When Cu2 Ge2 La1 [I4/mmm] (r2SCAN-relaxed structure) is calculated with r2SCAN + Boltzmann transport with a constant relaxation time (remark: this method missed its lab check on Hall coefficients for a constant mean free path), the ordinary RH (B ∥ a, B → 0, 295 K) is 3.08 ×10⁻¹⁰ m³/C, the RH (ordinary, B → 0, B ∥ c, T = 295 K, negative if electron-like) is 0.401 ×10⁻¹⁰ m³/C and the direction-averaged ordinary low-field Hall coefficient RH at 295 K (negative for electrons) is 2.19 ×10⁻¹⁰ m³/C.

We ran HSE06 hybrid DFT on an O vacancy near the interface of amorphous La2O3 on amorphous HfO2 (3.5 Å into the amorphous La2O3 from interface 2, at a site bonded to 4 La) (remark: one site in one model; a nearby site is lower; a lower state of another sort isn't counted; not converged with the cell's size; a lower structure may be missing; this method missed its lab check; includes rebonding) and found that its vertical defect level above the valence band edge of amorphous La2O3, charge state +2 to +1 is 4.72 eV, its relaxation energy after the vertical transition from charge +2 to +1 is 1.07 eV, its vertical defect level above the valence band edge of amorphous La2O3, charge state +1 to +2 is 2.49 eV, its relaxation energy after the vertical transition from charge +1 to +2 is 1.16 eV and its mass-weighted structural difference between the equilibrium geometries in charge states +2 and +1 is 11.2 amu^½ Å.

When an O atom (neighbours Ga at 1.82 Å (which has 3 O), In at 2.09 Å (5 O), In at 2.14 Å (5 O); 3.21 Å from the defect) at an O vacancy holding one H (charge 0; as H on metal; the missing O was bonded to 1 Ga and 2 Zn; nearest metals Ga at 1.7 Å, Zn at 1.8 Å, Zn at 1.8 Å, In at 3.1 Å and Zn at 3.5 Å) in amorphous InGaZnO4 of low density (5.24 g/cm³) is calculated with LAK on r2SCAN geometries (remark: not checked against measurements; a learned potential made the glass; it may ionize in a larger cell; this form is never the stable one in HSE06), the ¹⁷O isotropic hyperfine coupling constant is -38.3 MHz, the smallest-magnitude ¹⁷O A-tensor principal component is -30.7 MHz, the principal ¹⁷O hyperfine coupling constant of intermediate magnitude is -31.0 MHz and the principal ¹⁷O hyperfine coupling constant of largest magnitude is -53.2 MHz.

We ran harmonic transition-state theory on r2SCAN+rVV10//rev-vdW-DF2 on the reaction SiF* + H* → HF* + Si* on Si-terminated CoSi2(111) (remark: the same calculation in rev-vdW-DF2 missed its lab check on barriers) and found that its log10 of the forward rate coefficient in s⁻¹ per surface site at 200 °C, for unit coverages of the reactants is -14.3, its log10 of the forward rate coefficient in s⁻¹ per surface site at 300 °C, for unit coverages of the reactants is -9.4, its log10 of the forward rate coefficient in s⁻¹ per surface site at 400 °C, for unit coverages of the reactants is -6.0 and its 300 °C reverse rate constant per site at unit coverages, log10(k/s⁻¹) is 6.9.

We ran HSE06 on r2SCAN geometries (VASP) on Tl on Si's site at the single Shockley stacking fault (3,1) on (0001) in SiC [P63mc] (4H polytype, Zhdanov numbers counted towards the Si face, charge -1, relative to its hexagonal site in the bulk on the polar fault's lower-energy side) (remark: not checked against measurements; uncertain by about 0.005 eV from the potential step across the fault) and found that its relative energy of the site in a cubic-stacked layer 0.9 Å from the fault centre towards the anion-terminated face is 0.016 eV and its site energy at 1.6 Å from the fault center toward the cation face (hexagonal stacking) is -0.073 eV.

When a gain peak (mostly the Si-O stretch of O bonded to Hf and Si) in the infrared difference spectrum (after less before, reacting groups only, field normal to the surface, 20 cm-1 line width) of the step O-H* + O-Hf(NEtMe)3* → (O)2Hf(NEtMe)2* + HNEtMe (earlier: Hf(NEtMe)4 binds at O-H and loses NEtMe as HNEtMe) on amorphous SiO2 with 4.1 OH/nm² (1.5 nm² supercell) is calculated with r2SCAN+rVV10 (remark: not checked against measurements; one small patch, and a learned potential made the glass; the product may have lower forms), the IR intensity gained per cell (single-line equivalent at equal height) is 130 km/mol.

When the first transition state in the aqueous cleavage of the Si-Si bond of Si(GeH3)2(OH)-SiH3 (a cluster model of SiGe) by OH⁻ (3 further explicit waters, etchant at 1 mol/L, associative path; at this point: Si-O forms) is calculated with ωB97M-V/SMD//B3LYP-D4, the Wiberg index of the scissile Si–Si bond to the leaving group is 0.94, the intrinsic atomic orbital partial charge on the central silicon atom is 0.67 e, the q_IAO(leaving Si) is 0.36 e and the forming-bond Si–O Wiberg index is 0.10.

When In in place of one Si atom 2.5 Å below the Ni/Si-terminated NiSi(111) surface (axes b < a < c) is calculated with BEEF-vdW on rescaled rev-vdW-DF2 geometries (remark: the same calculation in rev-vdW-DF2 missed its lab check on pure metals), the formation energy of substitutional In at the Si site relative to InH3(g) − 3/2 H2(g) and Si(s) is -0.71 eV and the segregation energy relative to the equivalent site 4.9 Å below the surface (negative if this site is favored) is -0.01 eV.

When the reaction Si-O + HF → Si-F + H-O of one molecule with one Si-O bond in amorphous Si4O5N2 (at one 1.64 Å bond picked for a low transition state, with the attacked Si bonded to 3 O and 1 N, and the leaving O to 2 Si at an angle of 125° to the bond) is calculated with r2SCAN+rVV10 (remark: this method missed its lab check on reaction energies; a learned potential made the glass; the attacked bond doesn't fully break), the ΔEr with respect to the isolated gas molecule and the empty glass host (exothermic if < 0) is -0.51 eV.

We ran r2SCAN+rVV10 on the etch step (*N)3Si(NH2) + HF(g) → (*N)3SiF + NH3(g) (HF replacing NH2, with a neighbouring group of the surface as the proton's relay) on β-Si3N4(10-10) with 4.5 NH2 and 4.5 NH per nm² (1.32 nm² cell) and found that its vacuum-referenced highest occupied eigenvalue of the slab prior to the step is -4.84 eV, its vacuum-aligned LUMO level of the starting slab is -0.72 eV, its E_HOMO of the reacted slab (E_vac = 0, any gas product removed) is -5.03 eV and its E_LUMO of the reacted slab (E_vac = 0, any gas product removed) is -0.74 eV.

We ran LAK + Landauer transport on carbon incorporated interstitially at a Σ = 5 symmetric tilt boundary ((210) boundary plane, [001] rotation axis) in RuAl with the CsCl structure (2.51 solute atoms/nm²) (remark: the same calculation in r2SCAN missed its lab check on pure metals' clean boundaries; may not be converged) and found that its additional specific resistance due to the solute is 0.2 fΩ m², its RA is 2.15 fΩ m², its average electron reflection coefficient is 74.1 % and its specific Landauer conductance (per unit area) is 0.3447 ×10¹⁵ S/m².

When an O atom (bonded to 3 In; to 3 In and 1 Zn without the defect; 2.60 Å from the defect) at an O vacancy (charge +2; the missing O was bonded to 4 In; nearest metals In at 2.1 Å, In at 2.3 Å, In at 2.6 Å, In at 2.7 Å and Zn at 3.0 Å) in amorphous ternary oxide containing indium and zinc in a mole ratio of 1 to 1 is calculated with r2SCAN meta-GGA (remark: such values missed their lab check; a learned potential made the glass; includes a lasting rearrangement of the glass), the ¹⁷O quadrupolar coupling constant C_Q is 3.17 MHz and the electric-field-gradient (EFG) asymmetry η is 0.82.

We ran r2SCAN meta-GGA on a free-standing 1.13 nm thick (11-20) film of Mo1 P1 [P-6m2] (7 monolayers, 300 K, transport along [0001]) (remark: not checked against measurements; magnetic here, unlike the bulk, perhaps spuriously; functionals differ widely on its moments) and found that its conductance per unit width in the ballistic limit is 6.76 G₀/nm, its G_ballistic/A is 0.462 ×10¹⁵ S/m², its area-normalized ballistic conductance relative to bulk is 0.630, its relative conductivity σ/σ_bulk (constant-τ approximation, same τ for both) is 0.364 and its percentage of ballistic conductance carried by majority-spin electrons is 57 %.

We ran RPBE//r2SCAN+rVV10 on the reaction O(surface) + 2 HBr(g) → 2 Br(surface) + H2O(g) on initially bare (110) surface of rutile TiO2 after exchanging 1.7 oxygen atoms per square nanometer for 2 bromine atoms apiece (surface unit cell of 1.15 nm²) (remark: not checked against measurements; a rebuilt layer, which a real surface needn't reach; sensitive to the slab's thickness) and found that its coverage-averaged reaction energy, 0 → this coverage is -0.38 eV and its ΔEr averaged over the coverage interval starting at 0.9 nm⁻² and ending at this coverage is -0.26 eV.

We ran r2SCAN meta-GGA on Rh on Cu's site in CuAl2 [I4/mcm] and found that its relaxation volume V_rel calculated with a supercell of 192 lattice sites is 3.3 Å3, its shortest defect–Cu distance is 2.50 Å and its QTAIM charge of the Rh defect atom is -3.81 e.

We ran DFT-LDA on a 5-layer stack of WS2 in AbA BcB AbA BaB AbA stacking (sites lettered from the bottom, anions in capitals) (remark: not checked against measurements) and found that its a (fixed at the monolayer value) is 3.131 Å, its out-of-plane potential difference (top minus bottom, in vacuum) is -0.9 mV and its P_2D (out of plane, positive upward) is -0.008 pC/m.

We ran r2SCAN with HSE06 band edges + a hydrogenic model with r2SCAN's band mass on H on Si's site in β-MoSi2 [P6222] (remark: an unsure finite-size correction; a less sure level; this method missed its lab check) and found that its (−/2−) CTL above the VBM is 0.01 eV, its (−/2−) CTL below the CBM is 0.53 eV, its (2−/3−) CTL above the VBM is 0.02 eV and its (2−/3−) CTL below the CBM is 0.52 eV.

We ran DFT-LDA on a periodic stack of TiO2 and SiO2 (100) layers sharing one rutile lattice (fully relaxed P2/m cell, 3/3 cation-plane repeat, ideal rutile coordinate system) (remark: the same calculation in PBEsol on the r2SCAN+rVV10 structure missed its lab check) and found that its optical dielectric constant along the a axis is 5.05, its ε∞ along b is 5.30 and its optical-frequency dielectric constant for E ∥ c is 6.55.

We ran rev-vdW-DF2 on the CCOH adsorbate on Cu(111) and found that its net QTAIM charge on the adsorbate is -0.44 e, its adsorbate-induced work function change, one adsorbate per 0.9 nm² is -0.34 eV and its highest unscaled harmonic adsorbate frequency ω_max is 3554 cm-1.

When a peroxide center from intrinsic hole trapping (q = +2) in amorphous indium-gallium-zinc oxide with a metal atom ratio of 1:3:6 (on atoms within a few Å of an O site at the top of the valence band, originally bonded to Ga at 1.86 Å, Zn at 1.92 Å, In at 2.11 Å, Fermi level at the conduction band minimum, against the perfect film) is calculated with r2SCAN meta-GGA (remark: a learned potential made the glass; not checked against measurements, and a related check on crystals missed; one site in one model; the holes would rather be in the valence band), the defect formation energy E^f[X^q] for q = +2 is 3.68 eV.

We ran RPBE-D3//r2SCAN+rVV10 on N2O(ads) on bare monoclinic-phase HfO2(-111) (molecularly adsorbed at 0.76 per nm²) and found that its binding energy to the surface (negative if bound) is -0.31 eV.

We ran r2SCAN+rVV10 on free-standing hexagonal BN monolayer with one B atom replaced by Ta (remark: the conduction band edge is a weakly bound state; such values missed their lab check) and found that its (2+/+) CTL below the CBM is 7.00 eV, its donor ionization energy (+/0) is 3.25 eV and its (0/−) CTL below the CBM is 0.66 eV.

When the reaction CCHCHCHCHC* + O* → CCHCHCCHC* + OH* on Ru(0001) is calculated with optB88-vdW//rev-vdW-DF2 (remark: not checked against measurements), the reaction energy for separately adsorbed reactants and products is 0.52 eV.

When the aqueous cleavage of the Si-H bond of SiH-H on an edge of a ten-atom cage cut from silicon and capped with H, as on a (100) face (a cluster model of silicon) by OH⁻ (3 additional explicit H₂O, etchant at 1 mol L⁻¹, associative reaction path) is calculated with ωB97M-V/SMD//B3LYP-D4 (remark: this method missed its lab check), the gas-phase electronic contribution to the activation free energy at 25 °C is -75.3 kJ mol⁻¹, the implicit-solvent correction to the activation free energy at 25 °C is 75.7 kJ mol⁻¹, the ZPE contribution to ΔG‡ at 25 °C is 6.1 kJ mol⁻¹, the finite-temperature enthalpy correction to the Gibbs free energy barrier (without ZPVE) at 25 °C is -2.4 kJ mol⁻¹ and the entropic barrier −TΔS‡ at 25 °C is 60.6 kJ mol⁻¹.